Computed values

With MACE-MPA-0 (machine-learned potential), we obtain for Co1 Ir3 Si4 in #6 a bulk modulus of 188 GPa. With PET-OMat-S+D3(BJ) (machine-learned potential), we obtain for Os1 Se2 in #58 (with the lattice vectors of FeSe₂) a bulk modulus of 295 GPa. Calculations on MgCdSe2 in I-42d with SevenNet-l3i5+D3(BJ) (machine-learned potential) yield a bulk modulus of 48 GPa. Calculations on ordered CuIn₀.₅Ga₀.₅O₂ in #164 with MACE-MPA-0 (machine-learned potential) yield a bulk modulus of 129 GPa. Calculations on C1 Ge1 Pb1 Sn1 in #156 with SevenNet-l3i5 (machine-learned potential) yield a bulk modulus of 50 GPa. With MACE-MPA-0 (machine-learned potential), we obtain for Ce1 H6 La1 in #166 a bulk modulus of 77 GPa. Calculations on willemite-II Si3N4 in I-43d with LDA yield a bulk modulus of 263 GPa. Experiment gives Si3N4 (β, P63/m) a bulk modulus of 220 GPa (ceramic, isotropic polycrystal). With PBE, we obtain for MgCd2SSe2 in P-3m1 a bulk modulus of 65 GPa.